Calculated properties

With DD-RSH-CAM, we obtain for a Pt-on-Ga substitution (PtGa) in zinc-blende GaSb (F-43m, cubic) (remark: an unsure finite-size correction) a ZPL of the conduction-band-to-defect transition (initial charge state 0) of 0.67 eV, a Franck–Condon shift for electron capture at charge 0 of 0.15 eV, an average phonon energy for electron capture in charge state 0 of 16 meV, a Huang–Rhys factor (lower bound) for electron capture in the 0 charge state of 9.6, a classical nonradiative multiphonon (NMP) barrier for electron capture in charge state 0 of 0.44 eV and a peak emission energy E_em for electron capture at charge 0 (if radiative) of 0.52 eV.
With transition-state theory with Eckart tunneling on PBE0-D3(BJ)//ωB97X-D3(BJ), we obtain for the gas-phase ligand exchange Co(acac)2 + SiH2I2 → Co(acac)I + SiH2IOC(CH3)(CHC(CH3)(O)) (acac: acetylacetonate) (remark: not checked against measurements) a log10 of the bimolecular rate constant in cm³/(molecule·s) at 100 °C (high-pressure limit) of -18.3, a log10 of the bimolecular rate constant in cm³/(molecule·s) at 200 °C (high-pressure limit) of -17.9, a log10 of the bimolecular rate constant in cm³/(molecule·s) at 300 °C (high-pressure limit) of -17.6 and a log10 of the bimolecular rate constant in cm³/(molecule·s) at 400 °C (high-pressure limit) of -17.3.
Calculations on the gas-phase reaction HfCpCl3 + HOSiH2OSiH2OH → Hf(OSiH2OSiH2OH)CpCl2 + HCl (second reactant: a molecular model of a pair of neighbouring silanols; surface modeled: silica) with PW6B95-D3(BJ)//ωB97X-D3(BJ) (remark: not checked against measurements; the new group bends back onto the metal, which a surface may not allow) yield a reaction enthalpy ΔH_r (298 K) of -23.7 kJ mol⁻¹.
With HSE06, we obtain for Cu on Zn's site next to a vacancy of O in wurtzite ZnO (P63mc) (net spin 0 μB at charge +1 and 1 μB at charge 0) (remark: a lower electronic state was found; one charge is never the lowest (negative U); one vibration describes it poorly; from an extrapolated curve; such barriers missed their lab check, and real ones can be far lower) an E_b,n (classical, CC diagram, q = +1 before capture) of 0.24 eV, a nonradiative electron capture barrier in the Marcus approximation, charge state +1 before capture of 0.26 eV and a Marcus barrier for hole capture in charge state 0 of 0.01 eV.
With HSE06 on r2SCAN geometries, we obtain for a Ga atom (bonded to 5 O; 3.36 Å from the defect) at interstitial H (charge -1; as H on metal; nearest metals Ga at 1.8 Å, In at 2.1 Å, In at 2.3 Å, In at 3.0 Å and Ga at 3.3 Å) in non-crystalline In-Ga oxide of metal composition In:Ga = 1:1 (remark: such values missed their lab check; a learned potential made the glass; usually not the lowest form at this charge) a gallium-71 quadrupolar coupling C_Q of -15.3 MHz.
Calculations on Au on Mg's site in MgO (Fm-3m) (charge +2, spin 1/2, about D4h symmetry, nucleus: Mg with 6 O at 2.05 to 2.18 Å, 3.04 Å from the atom with the most spin, mean of 8 alike) with HSE06 yield a ²⁵Mg NQCC of 2.66 MHz, an EFG asymmetry (V_xx − V_yy)/V_zz of 0.84 and a spin-up minus spin-down electron count in the atom's Voronoi cell of -0.002 electrons.
With PBEsol on r2SCAN geometries, we obtain for one impact of a neutral 25 eV O atom on rearranged form of amorphous Si3N4 with NH2 and NH (incident along the normal, on a line that passes 1.12 Å from N 4.2 Å below the top and 0.41 Å from Si 5.2 Å below the top, slab at 0 K, at the moment of the greatest force on the projectile) (remark: not checked against measurements; one trajectory, not a mean; a learned potential made the glass) a potential energy U, with U = 0 for the slab at rest and the projectile infinitely far away of 10.74 eV.
Calculations on the reaction H2* → 2 H* on Si-terminated tetragonal WSi2(112) precovered with 4.8 CH per nm² (slab cell with a surface area of 1.24 nm²) with r2SCAN+rVV10//rev-vdW-DF2 (remark: the same calculation in rev-vdW-DF2 missed its lab check on clean surfaces' barriers; the surface itself rearranges) yield a transition-state energy relative to the adsorbed reactant of 0.65 eV, a reverse activation barrier from the separately adsorbed products of 2.18 eV and an E_TS relative to the gas-phase reactant of 0.57 eV.